r2SCAN gives the Er4MgMn(100) surface in F-43m a surface energy of 1.05 J/m2. r2SCAN+rVV10 predicts that CrP4Sn3 in P1 has a formation energy of -0.15 eV/atom. HSE06 gives CuNa4O3 in Immm a formation energy of -1.06 eV/atom. r2SCAN+rVV10 predicts that HfRu2Te6 in Pc has a volume of 25.3 Å³/atom. r2SCAN+U gives BaInNiO4 in Pmmn (remark: the magnetic order is undecided) a magnetic moment of 0.14 μB/atom. G0W0 with the Bethe-Salpeter equation (from r2SCAN) gives CaYMgNbO6 in P21 a computed optical gap by G0W0 and the Bethe-Salpeter equation of 4.84 eV, an energy of the lowest direct exciton by G0W0 and the Bethe-Salpeter equation of 4.88 eV and a computed binding energy of the exciton that the optical gap counts of 1.26 eV. In experiments on CsAu (CsCl type, Pm-3m), the optical gap is 2.6 eV (298 K). HSE06 predicts that CsAu in I41/acd has a computed band gap of 1.26 eV. r2SCAN predicts that AgAl2Fe in P4/mmm has a computed band gap of 0.00 eV. r2SCAN predicts that CuSi2Ti in P4/nmm has a magnetic moment of 0.00 μB/atom. rev-vdW-DF2 gives BeBrCl in Cmc2_1 a density of 3.07 g/cm³ and an energy above competing phases of 6 meV/atom. r2SCAN+rVV10 predicts that ordered In0.25Ga0.75Te2Cl3 in R32 has a formation energy of -0.88 eV/atom. r2SCAN gives Zn3Sc2N4 in P63/mmc a volume of 11.4 Å³/atom.